formula & symmetry & method & result \\
\hline
orthorhombic TiFeGe (titanium iron germanide) & Pnma & r2SCAN meta-GGA & plasma frequency ωp 1.73 eV; root-mean-square Fermi velocity 2.59 ×10⁵ m/s; product of electrical resistivity ρ and carrier mean free path λ 45.9 ×10⁻¹⁶ Ω m²; lowest plasma frequency ωp 1.70 eV; largest principal plasma frequency 1.77 eV; resistivity–mean free path product along the best axis 43.7 ×10⁻¹⁶ Ω m² \\
trigonal CaZn2(BO3)2 & P-3 & r2SCAN+rVV10 & energy separation between the two highest valence bands 0.01 eV \\
cubic La6Mg23Sb (lanthanum magnesium antimonide) & Fm-3m & r2SCAN meta-GGA & nearest-neighbour spacing d(Mg–Mg) 3.01 Å; dNN(La–Sb) 3.19 Å \\
BaPdZrTe3 & P21/m & r2SCAN+rVV10 & Ba 5d PDOS at EF (states/eV/Ba atom) 0.059; Pd 4d PDOS at EF (states/eV/Pd atom) 0.17; Zr 4d PDOS at EF (states/eV/Zr atom) 0.19; Te 5s PDOS at EF (states/eV/Te atom) 0.001; Te 5p PDOS at EF (states/eV/Te atom) 0.082 \\